Simulation summary

Within DFT-r2SCAN, the recoil ejection of HfBr from the surface of initially bare amorphous HfO2, with O replaced by 2 Br at 2.5 per nm² (kick along the outward normal to the group HfBr as a whole with ligands that it shared with its neighbours, which has 3 Hf-O, 3 Hf-Br and 1 Br-Hf bonds to the surface and whose Hf lies 1.62 Å below the highest atom, 1.19 nm² cell at 0 K) (remark: not checked against measurements; a learned potential made the glass) is found to have a frozen-atom removal energy (to take neutral HfBr far away with every atom frozen) of 18.46 eV.